Simulation summary

| formula | symmetry | system | functional | remark | result |
|---|---|---|---|---|---|
| bare WC(0001), ending in W | - | reaction MoOCl4 → MoCl4* + O*, surface cell area 0.88 nm² | r²SCAN+rVV10 | not checked against measurements | reaction energy to the adsorbed products, relative to the separated reactants -7.50 eV |
| the gas-phase dissociation CH2ClBr⁻ (in loosely held pieces) → CHClBr + H⁻ | - | - | ωB97M-V//ωB97X-D3(BJ) | not checked against measurements | energy of dissociation at 0 K 4.23 eV |
| α-cristobalite SiO₂(101) with a surface Cl concentration of 4.9 × 10¹⁴ atoms/cm² | - | etch step (*O)3SiCl + HF(g) + H2O(g) → (*O)3SiF + HCl(g) + H2O(g) (HF replacing Cl, with H2O as the proton's relay), cell area 1.63 nm² | RPBE//r²SCAN+rVV10 | not checked against measurements | energy change on co-adsorbing the two unreacted molecules (negative means bound) -0.09 eV; ΔE_rxn with reactants and products at infinite separation -0.58 eV; relative energy of the adsorbed product state (separated reactants = 0) -0.51 eV; energy change on desorption of both gaseous product molecules -0.07 eV |
| wurtzite AlN | P6₃mc | substitutional Cd on the Al site (CdAl), N↑ − N↓ equivalent to 2 μB at q = +1 and 1 μB at q = 0 | r2SCAN | this method missed its lab check | donor level (+/0) above Ev 0.03 eV; donor level (+/0) below Ec 4.88 eV |
| wurtzite ZnO | P6₃mc | substitutional Cd on the Zn site (CdZn) | HSE06 | - | distance between Cd and its nearest neighbor O in the 0 charge state 2.13 Å; Cd off-site displacement, q = 0 0.01 Å |
| reduced-density amorphous InGaZnO₄ (ρ = 5.53 g cm⁻³) | - | In atom (bonded to 5 O at 2.07 to 2.19 Å), melt-quench model no. 3, without defects | HSE06 on r²SCAN geometries | such values missed their lab check, which had only other elements; a learned potential made the glass | ¹¹⁵In NMR quadrupolar coupling parameter C_Q 205 MHz |
| o-HfO₂ | Pca2₁ | substitutional C on the O site adjacent to substitutional Si on the Hf site (CO–SiHf), most favourable atomic arrangement for each defect charge | HSE06 | the supercell may bias an open shell's anisotropy; not checked against measurements | formation energy change ΔE_form at the VBM for defect charge +1 and a -1.5% hydrostatic change in cell volume -27 meV; formation energy change ΔE_form at the VBM for defect charge +1 and a +1.5% hydrostatic change in cell volume 10 meV; strain-induced shift in formation energy under -2% in-plane biaxial strain on (001), q = +1, EF = E_VBM 241 meV; strain-induced shift in formation energy under +2% in-plane biaxial strain on (001), q = +1, EF = E_VBM -292 meV; strain-induced shift in formation energy for charge state q = +1 with EF at the valence band maximum, uniaxial stress along [100], ε = -1% 24 meV; strain-induced shift in formation energy for charge state q = +1 with EF at the valence band maximum, uniaxial stress along [100], ε = +1% -31 meV |
| gas-phase electron-impact dissociative ionization BCl₂(NSi₂H₆) + e⁻ → NSi₂H₆⁺ (rearranged) + BCl₂ + 2e⁻ | - | - | ωB97M-V//ωB97X-D3(BJ) | not checked against measurements | Eth (thermochemical, 0 K) 11.64 eV |
| 4H-SiC | - | substitutional Zn on the Si site (ZnSi), 4H polytype, Si(h) site, q = -2, no phonon-carrier scattering, defect concentration 1×10²⁰ cm⁻³, directionally averaged | HSE06 (partly with r²SCAN force constants) + T-matrix and Boltzmann transport | the same calculation in r2SCAN missed its lab check on dopants that give free carriers; the defect's scattering is probably a little low; from a small supercell, whose images affect the defect strongly | lattice thermal conductivity κL at 200 K 370 W/(m K); lattice thermal conductivity κL at 400 K 154 W/(m K); lattice thermal conductivity κL at 600 K 103 W/(m K) |
| SiF₄ adsorbate on Si(111) with a complete Si–H termination layer | - | associative (non-dissociative) adsorption at 0.87 nm⁻² | RPBE-D3//r²SCAN+rVV10 | not checked against measurements | ΔE_ads (negative means binding) -0.15 eV |
| transition state in the aqueous cleavage of the Si-H bond of SiH(SiH3)2-H (a cluster model of silicon) by acid hydrolysis with H3O⁺ | - | 3 further explicit waters, etchant at 1 mol/L, direct path with no adduct; at this point: Si-O forms, Si-H breaks and 2 H transfers | ωB97M-V/SMD//B3LYP-D4 | - | WBI of the Si–H bond to the leaving group 0.38; IAO atomic charge at the Si centre 0.41 e; q_IAO(leaving H) -0.19 e; WBI of the forming Si–O bond 0.33 |
| gas-phase dissociation SiCl2(NMe2) → SiCl2 + NMe2 | - | - | PBE0-D3(BJ)//ωB97X-D3(BJ) | not checked against measurements | bond strength (BDE, 0 K) 2.32 eV |